DFT results

LaIrAs (space group I4₁md), crystal structure from r2SCAN
functional: PBEsol + Boltzmann transport with a constant mean free path
remark: the same calculation in r2SCAN missed its lab check
Hall carrier concentration nH at 295 K (from the magnitude of the mean RH): 2.59 ×10²² cm⁻³
carrier Hall mobility normalised to a mean free path of 1 nm at 295 K: 1.11 cm²/(V s)

the gas-phase dissociative electron attachment e⁻ + TaOI → TaI + O⁻
functional: PBE0-D3(BJ)//ωB97X-D3(BJ)
remark: not checked against measurements; a ground state's spin is unsure
reaction threshold energy from thermochemistry at 0 K: 6.75 eV

the reaction CH3C(CH)C(CH3)CHO* + O* → CH3C(C)C(CH3)CHO* + OH* on Ru(10-15)
functional: optB88-vdW//rev-vdW-DF2
remark: the same calculation in rev-vdW-DF2 missed its lab check
barrier height from the separately adsorbed reactants: 1.20 eV

pentaniobium trisilicide (space group I4/mcm)
functional: rev-vdW-DF2
formation enthalpy at 298 K including harmonic vibrational contributions: -0.653 eV per atom

orthorhombic HfO₂(100) film on an amorphous SiO₂ substrate, interstitial O (charge 0; 1.3 Å into the amorphous SiO2 from the interface; nearest its centre are O at 0.0 Å, O at 1.4 Å and Si at 1.7 Å) in a stack
functional: PBEsol on HSE06 geometries
remark: atoms' shifts narrowly missed their lab check; one small model of the interface
defect-induced initial-state ΔEB(O 1s) for one atom at a distance of 1.4 Å from the defect center: 1.60 eV
defect-induced initial-state ΔEB(Si 2p) for one atom at a distance of 1.7 Å from the defect center: -0.21 eV
initial-state ΔBE(O 1s) due to the defect (single atom, lower ΔBE of 2 site types 2.6 Å from defect center): -0.08 eV
defect-induced initial-state O 1s binding-energy shift for one atom 2.6 Å from the defect center (higher-valued of 2 site types at that distance): 0.11 eV
defect-induced initial-state ΔEB(O 1s) for one atom at a distance of 2.7 Å from the defect center: -0.02 eV
defect-induced initial-state ΔEB(Hf 4f) for one atom at a distance of 3.0 Å from the defect center: -0.18 eV

cation-deficient wurtzite Zn₀.₆₇Mg₀.₃₃O with 4.17% of cation sites vacant to compensate Zr on 4.17% of cation sites, fully relaxed, single Zn₂₈Mg₁₆Zr₂O₄₈ SQS, single domain
functional: GGA-PBEsol
remark: not checked against measurements
33 component of the piezoelectric stress tensor e: 1.58 C m⁻²
31 component of the piezoelectric stress tensor e: -0.47 C m⁻²
15 component of the piezoelectric stress tensor e: -0.37 C m⁻²
effective piezoelectric stress coefficient e31,f of a clamped film: -1.63 C m⁻²

amorphous gallium zinc oxide with an atomic Ga:Zn ratio of 1:5, O atom (bonded to 4 Zn at 1.97 to 2.09 Å), undefected host, quenched structure no. 1
functional: LAK on r2SCAN geometries
remark: such values missed their lab check; a learned potential made the glass
¹⁷O quadrupole coupling constant (C_Q): 1.35 MHz

single Au atom on free-standing monolayer 1H-WS₂ with a single W vacancy
functional: rev-vdW-DF2 on r2SCAN+rVV10 geometries
remark: not checked against measurements; may not be converged; leaving the opening costs more
permeation barrier across the sheet, referenced to the landing site: 0.21 eV

amorphous SiO₂ surface at a coverage of 4.1 Si-CH₃ groups per nm², C atom (in C7H6O; bonded to H, O and C, and to C of the surface) of reacted benzaldehyde (turned into C8H9O (with CH3 from the slab, on Si)), at a coverage of 0.69/nm²
functional: HSE06 ΔSCF on r2SCAN+rVV10 geometries
remark: not checked against measurements; one small patch, and a learned potential made the glass; other products may be lower
core-level C 1s binding-energy shift (relative to C bonded to H, O and C in gaseous benzaldehyde): -2.02 eV

protonolysis reaction ZrCl₄(g) + CH₃OH(g) → Zr(CH₃O)Cl₃(g) + HCl(g)
functional: ωB97X-D3(BJ)
S(TS) − S(separated reactants) at 298 K and 1 bar on the singlet spin surface: -149.7 J/(mol K)
ΔE_ZPE (singlet TS minus separated reactants): -9.1 kJ/mol

planar-constrained hexagonal h-AlN with 8.33% of the cations replaced by Sc, epitaxial constraint: wurtzite-phase (0001), biaxial strain -1%, single quasirandom configuration, Al₄₄Sc₄N₄₈
functional: r2SCAN meta-GGA
remark: not checked against measurements
film energy relative to the wurtzite-type film: 465.0 meV per formula unit

sinoite (disilicon dinitride oxide), N vacancy defect (Vac_N), spin state with total moment 0 μB for defect charge +1 and 1 μB for defect charge 0
functional: HSE06 hybrid DFT
remark: the same atoms are lower as another defect
trap level Et − Ev (+1/0): 2.99 eV
trap depth Ec − Et (+1/0): 3.61 eV

an isolated pair of neutral Ba and Os atoms, lowest electronic state found, relative to the separate atoms
functional: scalar-relativistic CCSD(T)
remark: not checked against measurements; less sure, as one determinant describes the pair poorly
pair interaction energy at an interatomic distance of 1 Å: 331.0 eV

gaseous LuF3, name: lutetium trifluoride
functional: ωB97X-D3(BJ)
zero-point energy: 0.128 eV

gas-phase dissociative electron attachment e⁻ + Ti(NH2)(NMe2) → Ti(NH2)⁻ + NMe2
functional: r2SCAN-D4//ωB97X-D3(BJ)
remark: not checked against measurements; a structure keeps a stray imaginary mode
reaction threshold energy from thermochemistry at 0 K: 3.01 eV

SiO₂ layer on the 4H-SiC(112̄0) surface, O atom (bonded to 2 Si at 1.59 Å with an angle of 174°; 3.2 Å from the defect's centre; 2.2 Å into the amorphous SiO2 from the interface) at a Si dangling bond (backed by three C) with added F (charge 0; 0.2 Å into the 4H-SiC from the interface) in a stack
functional: HSE06 hybrid DFT
remark: one small model of the interface
IAO-derived net atomic charge q(O) in the ground state: -0.90 e

tetragonal (P42/nmc) ZrO2 with Er on 6.25% of the cation sites and compensating vacancies on 1.56% of the O sites, stress-free, one quasi-random Zr30Er2O63 cell
functional: HSE06 hybrid DFT
remark: the same calculation in r2SCAN+rVV10 missed its lab check
mean static dielectric constant at fixed strain: 43.5
smallest principal static relative permittivity, strain-clamped: 20.8
middle principal static relative permittivity at fixed strain: 53.7
highest principal component of the static clamped-strain permittivity: 56.0

rutile magnesium difluoride, C interstitial (Cᵢ)
functional: DD-RSH-CAM
d_min(C–F), q = +4: 1.28 angstrom
d_min(C–F), q = +2: 1.36 angstrom
d_min(C–F), q = 0: 1.31 angstrom
d_min(C–F), q = -1: 1.48 angstrom
d_min(C–Mg), q = -4: 2.03 angstrom

gas-phase dissociation Ta(NtBu)(NEt2) → Ta(NtBu) + NEt2
functional: B2GP-PLYP-D3(BJ)//ωB97X-D3(BJ)
remark: not checked against measurements
bond dissociation energy at 0 K: 3.89 eV

bond scission of adsorbed CH₃N(CH)CH₂ that gives CH₃N(C)CH₂* and H* on iridium (111)
functional: optB88-vdW//rev-vdW-DF2
remark: not checked against measurements
ΔEr (each adsorbed species calculated separately): 0.13 eV

aqueous InCl₂(H₂O)-AsH₂ + OH⁻ reaction (In–As cleavage, InAs cluster model), hydrolysis in 1 M etchant with 3 extra explicit solvent waters
functional: LC-ωPBE-D3(BJ)/SMD//B3LYP-D4
remark: this method missed its lab check; includes the metal's uptake of water; the metal may hold too few waters
ΔG of the reactant complex vs. separated reactants (25 °C): -40.7 kJ/mol
Gibbs energy of the first transition state relative to the separated reactants (3 H transfers, 25 °C): 62.4 kJ/mol
free energy ΔG of the uncleaved intermediate (no group other than water added to the metal) measured from the separate reactants at 25 °C: -2.3 kJ/mol
Gibbs free energy of TS2 (In–As bond cleavage) relative to the separated reactants at 25 °C: 3.5 kJ/mol
free energy of the product complex with respect to the isolated reactants at 25 °C: 1.6 kJ/mol

gaseous ZrCp2Cl2, name: dichlorobis(cyclopentadienyl)zirconium
functional: ωB97M-V without VV10//ωB97X-D3(BJ)
magnitude of the dipole moment: 4.72 D

the reaction Mo(NH3)F* → Mo(NH3)* + F* on Mo/N-terminated β-Mo2N(001)
functional: harmonic transition-state theory on r2SCAN+rVV10//rev-vdW-DF2
remark: the same calculation in rev-vdW-DF2 missed its lab check on barriers; a lower minimum than the products' lies just after the saddle
common logarithm of the rate constant of the back reaction in s⁻¹ per site, at 300 °C and unit coverages: 8.9

amorphous In-Ga-Zn oxide (In:Ga:Zn = 1:4:1), Ga atom (bonded to 4 O at 1.79 to 1.89 Å), defect-free, quenched sample 1
functional: r2SCAN meta-GGA
remark: such values missed their lab check; a learned potential made the glass
C_Q(⁷¹Ga): 16.4 MHz
quadrupolar asymmetry parameter ηQ: 0.61